clean (001) surface of C54-phase TiSi<sub>2</sub> compared with an amorphous HfO<sub>2</sub> surface bearing 6.7 OH/nm², initial uptake of tetrakis(dimethylamido)hafnium after the inhibitor acetylacetone (enol) (100 Pa; a full layer wherever it stays), precursor at 10 Pa by transition-state theory on r²SCAN+rVV10 (no better than guessing on published processes) (remark: this method missed its lab check on sticking probabilities; first steps on ideal surfaces, not a film's selectivity; one patch of a glass that a learned potential made; the limits are for a further step that takes 1 s or no time; the slab has a lower form; this approach missed its lab check on selectivity; uptake on HfO2 may be too low) → lower limit of the base-10 logarithm of the rate of uptake on TiSi<sub>2</sub>(001) relative to that on HfO<sub>2</sub> at 150 °C -11.3, lower limit of the base-10 logarithm of the rate of uptake on TiSi<sub>2</sub>(001) relative to that on HfO<sub>2</sub> at 250 °C -9.2, lower limit of the base-10 logarithm of the rate of uptake on TiSi<sub>2</sub>(001) relative to that on HfO<sub>2</sub> at 350 °C -7.8, log10 of the TiSi<sub>2</sub>(001)/HfO<sub>2</sub> uptake rate ratio, upper limit, at 150 °C -4.4, log10 of the TiSi<sub>2</sub>(001)/HfO<sub>2</sub> uptake rate ratio, upper limit, at 250 °C -1.0, log10 of the TiSi<sub>2</sub>(001)/HfO<sub>2</sub> uptake rate ratio, upper limit, at 350 °C 1.0